First-principles data

formula	system	functional	remark	IAO partial charge on Si in the ground state [e]
atomistic model 2 of SiO2 on the (001) surface of silicon	Si atom (bonded to 1 H at 1.46 Å and 3 O at 1.61 to 1.62 Å; 2.6 Å into the amorphous SiO2 from the interface) in a stack	HSE06	one small model of the interface	1.57